Computed values

r²SCAN ΔSCF on r²SCAN+rVV10 geometries predicts that a C atom (in C4H12N2Ti; bonded to 3 H and N; C-N 1.44 Å; one of 3 alike) of the adsorbed product of the step Ti(NMe2)3* → Ti(NMe2)2* + NMe2* (earlier: Ti(NMe2)4 dissociates at its bond to NMe2) on clean (111) surface of copper (θ = 1.14 nm⁻²) (remark: its lab check passed, but had no case like this; the product may have lower forms) has a core-level C 1s binding energy (from the Fermi level, calibrated to one measured line) of 285.78 eV.
PBEsol ΔSCF on r²SCAN+rVV10 geometries gives a C atom (in CHO2; bonded to H and 2 O) of the adsorbed product of the step OH* + HCOOH → O2CH* + H2O on hydroxylated β-Ga2O3(010) surface with 5.8 terminal and 5.8 bridging OH groups per nm² (θ = 0.73 nm⁻²) (remark: its lab check passed, but had no case like this; the product may have lower forms; less sure, as electrons probably drifted into a level that the hole pulls down) a core-level C 1s binding energy (from the vacuum level of the adsorbate-free surface, calibrated to one measured line) of 293.63 eV.
PBEsol ΔSCF on r²SCAN+rVV10 geometries gives a C atom (bonded to 3 C) of intact adsorbed Pt(MeCp)Me3 on bare (0001)-oriented β-Si3N4 surface (θ = 0.67 nm⁻²) (remark: its lab check passed, but had no case like this; the surface is metastable, as it has a lower form; partly dissociated, with a bond stretched by over 18%; at best metastable, as a reacted form is lower) a core-level C 1s binding energy (from the vacuum level of the adsorbate-free surface, calibrated to one measured line) of 290.69 eV.
r²SCAN ΔSCF on r²SCAN+rVV10 geometries gives a C atom (in C10H8Mg; bonded to H and 2 C, and to Ta of the surface; one of 2 alike) of reacted MgCp2 (split into C10H8Mg (on Ta) and 2 × H (on Ta)) on clean (110) surface of tantalum (θ = 0.81 nm⁻²) (remark: its lab check passed, but had no case like this; other products may be lower) a core-level C 1s binding energy (from the Fermi level, calibrated to one measured line) of 283.88 eV.
r²SCAN ΔSCF on r²SCAN+rVV10 geometries gives a C atom (in C2H5OSb; bonded to 2 H, O and C) of the adsorbed product of the step O-H* + O-Sb(OEt)2* → (O)2Sb(OEt)* + EtOH (earlier: Sb(OEt)3 binds at O-H and loses OEt as EtOH) on OH-terminated amorphous SiO2 (4.1 OH nm⁻²) (θ = 0.69 nm⁻²) (remark: its lab check passed, but had no case like this; one small patch, and a learned potential made the glass; the surface is metastable, as it has a lower form; the product may have lower forms; less sure, as electrons probably drifted into a level that the hole pulls down) a core-level C 1s binding energy (from the vacuum level of the adsorbate-free surface, calibrated to one measured line) of 291.71 eV.
HSE06 ΔSCF on r²SCAN+rVV10 geometries gives a C atom (bonded to H and 2 C; one of 4 alike) of intact adsorbed MgCp2 on hydroxylated monoclinic ZrO2(-111) surface (4.5 bridging OH/nm²) (θ = 0.75 nm⁻²) (remark: its lab check passed, but had no case like this; partly dissociated, with a bond stretched by over 18%; a bond of the surface opens) a core-level C 1s binding energy (from the vacuum level of the adsorbate-free surface, calibrated to one measured line) of 287.91 eV.
PBEsol ΔSCF on r²SCAN+rVV10 geometries gives a C atom (bonded to 2 H and 2 C; C-C 1.52 Å) of intact adsorbed BuNH2 on clean (110) surface of tungsten (θ = 0.88 nm⁻²) (remark: its lab check passed, but had no case like this) a core-level C 1s binding energy (from the Fermi level, calibrated to one measured line) of 285.01 eV.
r²SCAN ΔSCF on r²SCAN+rVV10 geometries predicts that a C atom (in C3H9Si; bonded to 3 H and Si, and to Ti of the surface) of reacted SiMe3(OMe) (split into C3H9Si (on Si and Ti) and CH3O (on Ti)) on bare C54-TiSi2(001) (coverage 0.64 per nm²) (remark: its lab check passed, but had no case like this; the thin slab distorts; the surface is metastable, as it has a lower form; other products may be lower) has a core-level C 1s binding energy (from the Fermi level, calibrated to one measured line) of 284.49 eV.
r²SCAN ΔSCF on r²SCAN+rVV10 geometries gives a C atom (bonded to 3 H and C; 0.5 Å above the adsorbate-free surface's top heavy atom) of intact adsorbed AlEt3 on amorphous HfO2 with 6.7 F per nm² (coverage 0.84 per nm²) (remark: its lab check passed, but had no case like this; one small patch, and a learned potential made the glass; the surface is metastable, as it has a lower form) a core-level C 1s binding energy (from the vacuum level of the adsorbate-free surface, calibrated to one measured line) of 289.38 eV.
PBEsol ΔSCF on r²SCAN+rVV10 geometries gives a C atom (in a molecule with no bond to the surface; bonded to H, 2 C and Zr; one of 5 alike) of intact adsorbed ZrCp(NMe2)3 on hydroxylated α-Al2O3 (0001) facet with bridge-bonded OH at a surface concentration of 15.3/nm² (θ = 0.73 nm⁻²) (remark: its lab check passed, but had no case like this) a core-level C 1s binding energy (from the vacuum level of the adsorbate-free surface, calibrated to one measured line) of 288.90 eV.
PBEsol ΔSCF on r²SCAN+rVV10 geometries gives a C atom (in CH3AlCl; bonded to 3 H and Al) of reacted AlMe2Cl (split into CH3AlBrCl (with Br from the slab, with no bond to the surface) and CH3 (on Si)) on (2×1)-reconstructed Si(100) surface with each dimer atom capped by one Br (θ = 0.85 nm⁻²) (remark: its lab check passed, but had no case like this; other products may be lower) a core-level C 1s binding energy (from the vacuum level of the adsorbate-free surface, calibrated to one measured line) of 288.43 eV.
PBEsol ΔSCF on r²SCAN+rVV10 geometries gives a C atom (in C2H6In; bonded to 3 H and In; one of 2 alike) of the adsorbed product of the step N-H* + InMe3 → N-InMe2* + CH4 on TiN(111), with a full layer of NH in the places of the next N (coverage 1.08 per nm²) (remark: its lab check passed, but had no case like this; an idealized termination; the product may have lower forms; the hole is probably overscreened in this small cell) a core-level C 1s binding energy (from the Fermi level, calibrated to one measured line) of 284.58 eV.
PBEsol ΔSCF on r²SCAN+rVV10 geometries predicts that a C atom (in C2H6Ga; bonded to 3 H and Ga) of reacted GaMe3 (split into C2H6Ga (on Al and F) and CH3 (on Al)) on AlN (0001) face with adsorbed fluorine (F/top-layer Al atomic ratio = 0.75) (θ = 1.00 nm⁻²) (remark: its lab check passed, but had no case like this; the slab has an unscreened polarization field; the slab's own field lowers the top's lines by roughly 0.55 eV against the substrate's; other products may be lower) has a core-level C 1s binding energy (from the vacuum level of the adsorbate-free surface, calibrated to one measured line) of 290.05 eV.
PBEsol ΔSCF on r²SCAN+rVV10 geometries gives a C atom (bonded to 3 H and O) of intact adsorbed MeOH on TiO2(110) (rutile, fluorinated, 5.2 terminal F nm⁻² + 5.2 bridging F nm⁻²) (θ = 0.87 nm⁻²) (remark: its lab check passed, but had no case like this; one of several forms of this termination; the surface is metastable, as it has a lower form) a core-level C 1s binding energy (from the vacuum level of the adsorbate-free surface, calibrated to one measured line) of 292.79 eV.
RPBE ΔSCF on r²SCAN+rVV10 geometries gives a C atom (in C2H6N; bonded to 3 H and N; one of 2 alike) of the adsorbed product of the step Ta(NMe2)5 → Ta(NMe2)4* + NMe2* on clean (111) surface of iridium (θ = 0.98 nm⁻²) (remark: its lab check passed, but had no case like this; the product may have lower forms) a core-level C 1s binding energy (from the Fermi level, calibrated to one measured line) of 284.92 eV.
HSE06 ΔSCF on r²SCAN+rVV10 geometries gives a C atom (in a molecule with no bond to the surface; bonded to 3 H and Si; one of 6 alike) of intact adsorbed SiMe3(NHSiMe3) on pristine MgO (100) facet (θ = 0.71 nm⁻²) (remark: its lab check passed, but had no case like this) a core-level C 1s binding energy (from the vacuum level of the adsorbate-free surface, calibrated to one measured line) of 288.84 eV.
r²SCAN ΔSCF on r²SCAN+rVV10 geometries gives a C atom (bonded to 3 H and C; one of 4 alike) of intact adsorbed SiH2(NEt2)2 on OH-terminated amorphous InGaZnO4 (6.9 OH nm⁻²) (θ = 0.43 nm⁻²) (remark: its lab check passed, but had no case like this; one small patch, and a learned potential made the glass; the surface is metastable, as it has a lower form; at best metastable, as a reacted form is lower; a bond of the surface opens) a core-level C 1s binding energy (from the vacuum level of the adsorbate-free surface, calibrated to one measured line) of 289.46 eV.
RPBE ΔSCF on r²SCAN+rVV10 geometries gives a C atom (bonded to H, 2 C and Hf; one of 10 alike) of intact adsorbed HfCp2Cl2 on Mo(110)-(2×1) with 0.5 ML of O in threefold hollow sites (θ = 0.89 nm⁻²) (remark: its lab check passed, but had no case like this; the hole is probably overscreened in this small cell) a core-level C 1s binding energy (from the Fermi level, calibrated to one measured line) of 285.19 eV.
PBEsol ΔSCF on r²SCAN+rVV10 geometries gives a C atom (in C2H3O2; bonded to 2 O and C) of the adsorbed product of the step OH* + AcOH → OAc* + H2O on hydroxylated hexagonal La2O3(0001) surface at a coverage of 10.0 OH nm⁻² (θ = 0.83 nm⁻²) (remark: its lab check passed, but had no case like this; one of several forms of this termination; the surface is metastable, as it has a lower form; the product may have lower forms; a little less sure, as it converged slowly) a core-level C 1s binding energy (from the vacuum level of the adsorbate-free surface, calibrated to one measured line) of 292.50 eV.
RPBE ΔSCF on r²SCAN+rVV10 geometries predicts that a C atom (bonded to 3 H and C; one of 8 alike) of intact adsorbed Hf(NEt2)4 on clean (0001) surface of ruthenium (θ = 0.63 nm⁻²) (remark: its lab check passed, but had no case like this) has a core-level C 1s binding energy (from the Fermi level, calibrated to one measured line) of 284.67 eV.